First-principles data

DyNiGe (space group Pnma) / r²SCAN / L*: 72 / a*: 2 / CIELAB b*: 3 / chroma in the CIE L*a*b* colour space: 4
Sc4MgIn5 (space group P4/mmm) / r²SCAN / L*: 79 / a*: -1 / CIELAB b*: -3 / chroma in the CIE L*a*b* colour space: 3
C15 NpNi2 / r²SCAN / L*: 80 / a*: 1 / CIELAB b*: -1 / chroma in the CIE L*a*b* colour space: 2
Y5Ni2Al3 (space group Cmcm) / r²SCAN / L*: 77 / a*: 0.00 / CIELAB b*: 5 / chroma in the CIE L*a*b* colour space: 5
ScNiIr2 (space group P4/mmm) / r²SCAN / L*: 83 / a*: 0.00 / CIELAB b*: 5 / chroma in the CIE L*a*b* colour space: 5
La5Ag5Zn2 (space group C2/m) / r²SCAN / L*: 82 / a*: 1 / CIELAB b*: 11 / chroma in the CIE L*a*b* colour space: 11
Hf2Co3Ir (space group R-3m) / r²SCAN / L*: 81 / a*: 0.00 / CIELAB b*: 1 / chroma in the CIE L*a*b* colour space: 1
Ca2NiRhGe2 (space group P-4m2) / r²SCAN / L*: 73 / a*: 0.00 / CIELAB b*: 2 / chroma in the CIE L*a*b* colour space: 2
Sc2ZnGa5 (space group Pbam) / r²SCAN / L*: 87 / a*: -2 / CIELAB b*: 0.00 / chroma in the CIE L*a*b* colour space: 2
ScNiSn2 (space group Cmcm) / r²SCAN / L*: 77 / a*: 1 / CIELAB b*: -2 / chroma in the CIE L*a*b* colour space: 2
TiTaNbW (space group F-43m) / r²SCAN / L*: 75 / a*: 1 / CIELAB b*: -1 / chroma in the CIE L*a*b* colour space: 1
YAgIn2 (space group I4/mmm) / r²SCAN / L*: 83 / a*: 0.00 / CIELAB b*: 0.00 / chroma in the CIE L*a*b* colour space: 1
ScHfRh (space group P4/nmm) / r²SCAN / L*: 77 / a*: 0.00 / CIELAB b*: 6 / chroma in the CIE L*a*b* colour space: 6
Zn2Ga5Al2 (space group P-1) / r²SCAN / L*: 94 / a*: -1 / CIELAB b*: 0.00 / chroma in the CIE L*a*b* colour space: 1
BaCa3Pt (space group Pm-3m) / r²SCAN / L*: 74 / a*: 10 / CIELAB b*: 1 / chroma in the CIE L*a*b* colour space: 10
AgNi2AuO4 (space group P-6m2) / r²SCAN+U / L*: 50 / a*: 14 / CIELAB b*: -4 / chroma in the CIE L*a*b* colour space: 15